With DFT-r2SCAN, we obtain for Ga3AlAsSb3 (space group Pmm2) (remark: doubtful) a mh* (harmonic average over directions) of 0.108 mₑ.
Calculations on GaAl2In2Sb4As (space group Imm2, orthorhombic) with DFT-r2SCAN yield a mh* (harmonic average over directions) of 0.094 mₑ.
Calculations on K4Sr4AsPBi2 (space group I4mm) with DFT-PBEsol (remark: doubtful) yield a mh* (harmonic average over directions) of 1.140 mₑ.
Calculations on LiBaInSb2 (space group I-4m2) with DFT-r2SCAN yield a mh* (harmonic average over directions) of 0.087 mₑ.
With MGGAC, we obtain for AsGaO2S (space group P4mm, tetragonal) a mh* (harmonic average over directions) of 0.600 mₑ.
Calculations on Al3NP2 (space group Imm2, orthorhombic) with HLE17 yield a mh* (harmonic average over directions) of 0.594 mₑ.
With DFT-PBEsol, we obtain for Ba2GaSbO6 (space group Fm-3m) (remark: doubtful) a mh* (harmonic average over directions) of 0.972 mₑ.
With DFT-PBEsol, we obtain for PdRb2F2Cl2 (space group Pmm2, orthorhombic) (remark: doubtful) a mh* (harmonic average over directions) of 2.246 mₑ.
Calculations on K2SBr6 (space group Fm-3m, cubic) with WC (remark: doubtful) yield a mh* (harmonic average over directions) of 0.938 mₑ.
With DFT-PBEsol, we obtain for CsTiO6Cl (space group P312) (remark: doubtful) a mh* (harmonic average over directions) of 2.938 mₑ.
Calculations on AgAl2O3Br (space group Cm) with HSE12 (remark: doubtful) yield a mh* (harmonic average over directions) of 0.605 mₑ.
With DFT-r2SCAN, we obtain for LuSb2O4Cl (space group P4/mmm, tetragonal) a mh* (harmonic average over directions) of 0.819 mₑ.